formula & symmetry & case & functional & remark & result \\
\hline
NaCl-type DySb & - & electron carriers & r2SCAN + SOC & The undoped crystal's own electrons and holes change the coefficient by 10 μV/K or more up to 10²⁰ per cm³ at 300 K, up to 10²¹ at 600 K and up to 10²¹ at 900 K, and the second set's often at heavier doping and lower temperature too. Those values hang on the overlap, and on giving electrons and holes the same relaxation time. r2SCAN can close a real gap. In the DFT code and without spin-orbit coupling, HSE06 gives these bands no gap & highest power factor normalised by the relaxation time at room temperature 1.4 ×10¹⁰ W/(m K² s); highest power factor normalised by the relaxation time at 600 K 5.4 ×10¹⁰ W/(m K² s); highest power factor normalised by the relaxation time at 900 K 12 ×10¹⁰ W/(m K² s) \\
Ca$_{4}$PtZn$_{3}$ & Pmm2, no. 25 & - & PBEsol + SOC & - & temperature coefficient of resistance (TCR) at room temperature 0.35 % per K; 77 K resistivity 5.8 μΩ·cm; ρ$_{wire}$ (8 nm, 300 K, best of three axes) 27 μΩ·cm; electronic mean free path λ at room temperature weighted by contribution to the current 6.5 nm; transport relaxation time τ$_{tr}$ (Drude model, 300 K) 12 fs; electron thermal conductivity k$_{e}$ at room temperature (WF law) 24 W m-1 K-1 \\